Simulation summary

tetragonal AlInAs2 (100) [zincblende (110)] covered by tetragonal niobium phosphide (101) by r²SCAN+rVV10 with HSE06 band edges (remark: this method failed a lab check: a barrier's change between two metals on one substrate) => n-type barrier height 0.263 eV, p-type barrier height 1.13 eV